Calculated properties

HSE12s predicts that the neutral point defect Cu<sub>Ni</sub> in PdNiCu in I4mm (27-atom cell) has a density of states within about 0.4 eV of the Fermi level of 0.251 states/eV per atom, a spin polarisation near the Fermi level of -3.61 % and a largest spin moment on one atom of 1.030 μB.
DFT-PBEsol gives In<sub>5</sub>GaTe<sub>4</sub>Se<sub>2</sub> in P3m1 a density of states within about 0.4 eV of the Fermi level of 0.429 states/eV per atom.
OFR2 predicts that the neutral point defect Zr<sub>i</sub> in ZrTiCSe in P-6m2 (32-atom cell) has a density of states within about 0.4 eV of the Fermi level of 0.422 states/eV per atom.
DFT-HSE06 gives the point defect Ba<sub>Sr</sub> in Sr<sub>2</sub>Pt<sub>4</sub>GaAl<sub>3</sub> in C222 (1 in 6) a density of states within about 0.4 eV of the Fermi level of 0.391 states/eV per atom.
DFT-PBEsol predicts that the neutral point defect V<sub>Ca</sub> in Ba<sub>3</sub>CaMg<sub>2</sub> in P4/mmm (24-atom cell) has a density of states within about 0.4 eV of the Fermi level of 1.190 states/eV per atom.
DFT-PBEsol predicts that the neutral point defect Ir<sub>V</sub> in VMnIr<sub>2</sub> in P4/mmm (32-atom cell) (remark: doubtful) has a density of states within about 0.4 eV of the Fermi level of 0.854 states/eV per atom, a spin polarisation near the Fermi level of -15.10 %, a net spin moment of the cell of 10.69 μB and a largest spin moment on one atom of 2.020 μB.
PBEsol+SOC predicts that lithium hexachloroiridate(IV) in R-3 has a density of states within about 0.4 eV of the Fermi level of 0.402 states/eV per atom, a largest spin moment on one atom of 0.173 μB and a largest orbital moment on one atom, in size of 0.295 μB.
DFT-r2SCAN predicts that Ru substituting for Ir in Sr2IrNi in R3m (1 in 7) has a density of states within about 0.4 eV of the Fermi level of 0.918 states/eV per atom, a spin polarisation near the Fermi level of -14.23 %, a net spin moment of the cell of 3.076 μB and a largest spin moment on one atom of 1.071 μB.